DFT results

A Mn-on-W substitution in monoclinic WO3 (space group P21/c) (Δμi = 0 for all elements, relative to the elemental phases) was studied in HSE06 hybrid DFT (remark: a hybrid suits this metal reservoir poorly; not checked against measurements), where its formation energy with Fermi level in mid gap equals 5.37 eV, its most stable charge with Fermi level in mid gap equals -2 e, its formation energy with Fermi level at valence band top (charge +1) equals 3.94 eV, its formation energy with Fermi level at valence band top (charge -2) equals 8.53 eV and its formation energy with Fermi level at valence band top (charge -4) equals 13.09 eV. Within HSE06 hybrid DFT, O on Te's site in Mg3CdTe4 (space group P-43m) (an ordered alloy, with the pure elements as reservoirs) (remark: not checked against measurements) is found to have a formation energy with Fermi level in mid gap of -1.53 eV, a most stable charge with Fermi level in mid gap of 0.00 e, a formation energy with Fermi level at valence band top (charge 0) of -1.53 eV, a formation energy with Fermi level at valence band top (charge -1) of 1.08 eV and a formation energy with Fermi level at valence band top (charge -2) of 3.71 eV. Within rev-vdW-DF2 with HSE06 band edges, a Mn-on-Al substitution in normal spinel MgAl2O4 (Δμi = 0 for all elements, relative to the elemental phases) (remark: not checked against measurements) is found to have a formation energy with Fermi level in mid gap of 3.83 eV and a most stable charge with Fermi level in mid gap of 1 e. Within rev-vdW-DF2 with HSE06 band edges, Co on Ga's site in GaAl3P4 (space group P-43m) (an ordered alloy, with the pure elements as reservoirs) (remark: not checked against measurements) is found to have a formation energy with Fermi level in mid gap of 1.88 eV and a most stable charge with Fermi level in mid gap of -1 e.